Simulation summary

We ran DFT (r2SCAN) on tetragonal RbK2Zn2F7 (rubidium potassium zinc fluoride) (I4/mmm) and found that its magnitude of CQ(K) is 1.50 MHz, its highest nuclear quadrupole resonance frequency of potassium is 0.752 MHz, its electric field gradient Vzz at Zn is -1.11 ×10²¹ V/m², its Zn quadrupolar asymmetry parameter ηQ is 0.00, its magnitude of CQ(Zn) is 3.27 MHz and its highest nuclear quadrupole resonance frequency of zinc is 0.981 MHz.

We ran DFT (r2SCAN) on Mg2Pd6BAs (P-1) and found that its magnitude of CQ(B) is 0.153 MHz, its highest nuclear quadrupole resonance frequency of boron is 0.085 MHz, its electric field gradient Vzz at As is 6.63 ×10²¹ V/m², its As quadrupolar asymmetry parameter ηQ is 0.52, its magnitude of CQ(As) is 49.9 MHz and its highest nuclear quadrupole resonance frequency of arsenic is 26.0 MHz.

We ran DFT (r2SCAN) on tetragonal intermetallic Ca2Pd5Ga2Al (P4/mbm) and found that its magnitude of CQ(Al) is 0.788 MHz and its highest nuclear quadrupole resonance frequency of aluminum is 0.236 MHz.

We ran DFT (r2SCAN) on Ir2CuB2 (I4/mmm) and found that its magnitude of CQ(B) is 1.29 MHz and its highest nuclear quadrupole resonance frequency of boron is 0.643 MHz.